DFT results

We ran HSE06 on Pd at the Zr position in m-ZrO2 (charge -3, spin 1/2, about C1 symmetry, nucleus: Zr with 7 O at 2.06 to 2.32 Å, 2.93 Å from the atom with the most spin) (remark: hardly checked against measurements for such a metal; the isotropic part is numerically unsure by about 3 MHz; the isotropic part lacks core polarization) and found that its principal ⁹¹Zr hyperfine value (smallest in size) is 1.96 MHz, its principal ⁹¹Zr hyperfine value (middle in size) is 2.61 MHz and its principal ⁹¹Zr hyperfine value (largest in size) is 2.76 MHz.